With GGA-PBEsol, we obtain for a neutral W vacancy (VW) (next to 4 Mo and 4 W) in W₃Mo (space group Fm3̄m, no. 225) (32-atom cell, Mo-rich) (remark: doubtful) a defect formation energy of 3.19 eV. Calculations on the (112̄0) surface of CsScCdBr₆ (space group P312, no. 149) (7.0 Å film) with r²SCAN (remark: doubtful: it includes the strain energy of another functional's geometry) yield a surface energy of 0.13 J/m². Calculations on SrBaCdPbTe₄ (space group P1̄, no. 2) with HSEsol (remark: doubtful: it includes the strain energy of another functional's geometry) yield an energy of mixing from SrBa2PbTe4 and SrCd2PbTe4 in the P2/m structure of 55.06 meV/atom. Calculations on the (112̄0) surface of MgCd₂SSe₂ (space group P3m1, no. 156) (3.9 Å film) with GGA-PBEsol yield an electron affinity of 3.85 eV. With HSE, we obtain for a N-for-C substitution (NC) (next to 3 Mo and 1 Si) in MoSi₂C₃ (space group P6₃mc, no. 186) (1 in 24) a density of states within about 0.4 eV of the Fermi level of 0.217 states/eV per atom. Calculations on Fe₈Pt (space group I4/mmm, no. 139) with GGA-PBEsol yield a volume of 11.7 Å³ per atom. With PET-OMat-S (machine-learned potential), we obtain for Sr₄Cu₄Bi₃Sb (space group Imm2, no. 44) a bulk modulus of 41 GPa. Calculations on a neutral H vacancy (VH) in NaLiSiH₆ (space group P312, no. 149) (72-atom cell) with r²SCAN yield a mean outward shift of the defect site's first shell of neighbours of -0.001 Å and a largest shift of a host atom of 0.094 Å.